Calculated properties

When HfVB4 in P6/mmm is calculated with PBEsol, the density is 8.68 g/cm³, the energy above competing phases is 38 meV/atom and the states at Fermi level is 0.31 per eV per atom.
When BaTeO3 in P21/m is calculated with derived from HSE06, and from the study of self-trapping (r2SCAN, with the carrier's self-interaction removed), with any spin-orbit correction, the theoretical band gap, with any spin-orbit shift, less the depth of the self-trapped electron's level is 2.57 eV.
When anti-K2NiF4-type K4OBr2 is calculated with r2SCAN+rVV10, the net moment is 0.00 μB per atom.
When YSc4Zr in Amm2 is calculated with r2SCAN, the density is 3.86 g/cm³, the energy above competing phases is 47 meV/atom, the cohesive energy is 4.28 eV/atom and the states at Fermi level is 1.10 per eV per atom.
When weberite-type La3TaO7 is calculated with DD-r2SCANH with spin-orbit coupling, the theoretical band gap is 5.82 eV. Experiment gives it a band gap of 4.6 eV (orthorhombic weberite).
We ran PBEsol on LaZn3Si in I4mm and found that its net moment is 0.00 μB per atom.
We ran PBEsol on MnP-type CrP and found that its energy of formation is -0.66 eV per atom. Measurements on it find a formation enthalpy of -106.7 kJ/mol (298 K, relative to red phosphorus).
We ran r2SCAN+rVV10 on a (1 0 1)-oriented surface of ZnGaAlS4 in I-4 (remark: may be polar) and found that its surface energy is 0.80 J/m².
When a (1 1 1)-oriented surface of Rh3Sn7 in Im-3m is calculated with r2SCAN, the surface energy is 0.67 J/m².
When a (0 4 1)-oriented surface of Zr3Ni2Ge3 in Cmcm (spin polarization neglected) is calculated with r2SCAN, the work function is 3.58 eV.
When interstitial sulfur in Zr2AlC MAX phase is calculated with r2SCAN (remark: with one Al atom pushed out of its site), the volume that one added S atom takes up is -3.5 Å³.
We ran r2SCAN+D4 on a (2 0 -1)-oriented surface of Bi3SbS6 in P21/m and found that its surface energy is 0.32 J/m².